Computed values

We ran HSE06 on r²SCAN+rVV10 geometries on rock salt AlN with Gd on 4.17% of the cation sites (stress-free, one quasi-random Al46Gd2N48 cell) (remark: this method missed its lab check; 4f levels left out) and found that its calculated VBM–CBM gap (counting any defect levels) is 5.10 eV.

We ran r²SCAN ΔSCF on r²SCAN+rVV10 geometries on a C atom (in C2H5; bonded to 3 H and C, and to W of the surface) of reacted ZnEt2 (split into C2H5Zn (on W) and C2H5 (on W)) on adsorbate-free W (110) facet (coverage 0.88 per nm²) (remark: its lab check passed, but had no case like this; other products may be lower) and found that its C 1s XPS peak position on a Fermi-referenced binding-energy scale calibrated with one measured line is 284.96 eV.

We ran PBE0-D3(BJ) on the gas-phase reaction MoEt5 → MoHEt4 + C2H4 (remark: not checked against measurements) and found that its one-step activation enthalpy at 298 K is 107.9 kJ mol⁻¹ and its ΔS‡ (298 K, 1 bar), one step is -4 J/(mol K).

We ran r²SCAN (VASP) on As solute atom at an P lattice site, coherent TB on (111), in Ga1 P1 (space group F-43m, No. 216) (a rotation twin, charge 0, relative to its site in the bulk) (remark: not checked against measurements) and found that its site energy at 1.2 Å from the fault center toward the cation face (hexagonal stacking) is -0.010 eV, its segregation energy E_seg (negative if favorable) in locally cubic stacking, 2.0 Å from the fault center on the anion-face side is -0.001 eV, its segregation energy in a cubic-stacked layer 4.3 Å from the fault centre towards the cation face is 0.000 eV, its segregation energy E_seg (negative if favorable) in locally cubic stacking, 5.1 Å from the fault center on the anion-face side is 0.000 eV and its segregation energy in a cubic-stacked layer 7.5 Å from the fault centre towards the cation face is 0.000 eV.

We ran binary-encounter-Bethe (BEB) theory on Hartree-Fock orbitals with an ωB97M-V threshold on gaseous ZrH2F (name: fluorodihydridozirconium) (remark: not checked against measurements; Hartree-Fock's electronic state may differ from DFT's) and found that its electron-impact total ionization cross section (TICS) at 8 eV is 0.0226 Å², its electron-impact total ionization cross section (TICS) at 10 eV is 0.281 Å², its electron-impact total ionization cross section (TICS) at 12 eV is 0.638 Å², its electron-impact total ionization cross section (TICS) at 15 eV is 1.67 Å², its electron-impact total ionization cross section (TICS) at 20 eV is 3.11 Å² and its electron-impact total ionization cross section (TICS) at 30 eV is 4.95 Å².

We ran rev-vdW-DF2 on atomic N adsorbed on Mo(110) precovered with 5.3 CN per nm² (1.12 nm² cell) (remark: this method missed its lab check on clean surfaces; the layer rearranges into a higher form than its reference, and a lower one may exist) and found that its formation energy relative to NH3(g) and H2(g) is -0.54 eV and its change in E_ads with respect to the pristine surface (positive = less strongly bound) is 0.40 eV.

When the aqueous reaction HOOCCOOH + Zn(OH)(OGa(OH)2(H2O))(H2O)2 → Zn(OH)(OC(O)(C(O)(OH)))(H2O)2 + Ga(OH)3(H2O) (undissociated molecules at 1 mol/L in pure water, no explicit solvent) is calculated with ωB97M-V/C-PCM//B3LYP-D4 (remark: checked against only a few measurements), the ΔG_rxn at 25 °C is 27.7 kJ mol⁻¹.

We ran DFT-r2SCAN on an O atom (bonded to 3 In at 2.05 to 2.13 Å) in amorphous In-Ga-Zn oxide (In:Ga:Zn = 2:1:1) (defect-free, quenched sample 6) (remark: such values missed their lab check; a learned potential made the glass) and found that its ¹⁷O quadrupolar coupling constant C_Q is 4.54 MHz and its quadrupole asymmetry parameter η is 0.22.

We ran DFT (LDA) on tetragonal (P42/nmc) HfO2 (clamped to the polar phase's (101) plane at +2% biaxial strain, in its own lowest orientation) (remark: the same calculation in r2SCAN+rVV10 missed its lab check; the tetragonal cell is distorted, and is tetragonal only on average) and found that its εr^S (static, mean) is 33.2, its clamped out-of-plane static dielectric constant, with the fourfold axis tilted about 45° from the normal is 27.7, its smallest eigenvalue of the static εr tensor at zero strain change is 19.0, its intermediate principal static dielectric constant at constant strain is 37.6 and its maximum principal value of the clamped static dielectric tensor (constant strain) is 42.8.

When Li (phase not stated) is measured, the electron–phonon coupling constant is 0.25 (point-contact (transport-like) lambda, free-electron model, point-contact spectroscopy). We ran DFT-r2SCAN on 9R Li (remark: not checked against measurements) and found that its electron-phonon coupling strength λ is 0.375, its λtr along the a axis is 0.388, its λtr along the c axis is 0.384 and its ω_log is 20.1 meV.

When SiC* → C* + Si* on Ru(10-15) is calculated with harmonic transition-state theory on rev-vdW-DF2 (remark: this method missed its lab check on barriers), the log10 k_fwd (s⁻¹) at 200 °C is 11.3, the log10 k_fwd (s⁻¹) at 300 °C is 11.6, the log10 k_fwd (s⁻¹) at 400 °C is 11.7 and the log10(k_rev/s⁻¹) at 300 °C, per site at unit coverages is 3.2.

When substitutional yttrium on the hafnium site in a monoclinic HfO2(010) capacitor with two Mo(110) electrodes and 5.6 extra oxygen atoms per square nanometer (3.0 Å from the electrode's outer plane at interface 1, in the monoclinic HfO2, at a site bonded to 7 O, 9.4×10¹³ per cm²) is calculated with DFT-HSE06 (remark: one site in one model; includes another atom's leaving its site; a hybrid's energy for a metal is a doubtful reference; not checked against measurements), the formation energy at the electrode's Fermi level (against hcp Y and hcp Hf) is -0.18 eV.

When one Ar atom in bond-switching model of amorphous SiO2 at normal density (at one cell's lowest site, centred 3.22 Å from the nearest atom of the undisturbed glass, closest contact Ar to O 3.24 Å) is calculated with r²SCAN+rVV10 (remark: not checked against measurements; the glass is a bond-switching model), the dissolution energy (referenced to the free gas, negative if favorable) is -0.27 eV and the ΔZPE of dissolution is 0.01 eV.

When a Zn atom (neighbours O at 1.91, 1.95, 2.01 and 2.12 Å; nearest metal Ga at 3.06 Å; 6.27 Å from the defect) at an O vacancy (charge +1; the missing O was bonded to 2 Ga and 1 Zn; nearest metals Ga at 1.1 Å, Zn at 2.1 Å, Ga at 2.8 Å, Ga at 3.0 Å and Ga at 3.2 Å) in amorphous InGaZnO4 is calculated with DFT-r2SCAN (remark: a learned potential made the glass; this form is never the stable one in HSE06), the s-projected atomic spin population (PAW sphere) is 0.002 electrons, the p spin population ρp inside the atom's PAW sphere is 0.002 electrons and the net spin of d character in the atom's projector augmented-wave sphere is 0.001 electrons.

We ran PBEsol on r²SCAN geometries on Mg_i in amorphous Al3O3N (charge +2, Fermi level at mid-gap, mean over cells' lowest sites) (remark: not checked against measurements; a learned potential made the glass; the glass settled further in some cells) and found that its solution energy with bulk magnesium as the reference state is -1.23 eV and its solution energy relative to a free magnesium atom is -2.95 eV.

When gaseous SnF4(NHMe2) (name: (dimethylamine)tetrafluorotin) is calculated with ωB97X-D3(BJ), the shortest Sn–F bond length (central atom to ligand) is 1.899 Å, the longest center-to-ligand Sn–F distance is 1.916 Å, the internuclear separation R(Sn–N) is 2.235 Å, the F-Sn-F bond angle (min.) is 96 deg, the largest angle subtended at Sn by two F atoms is 120 deg and the minimum bond angle θ(F–Sn–N) is 83 deg.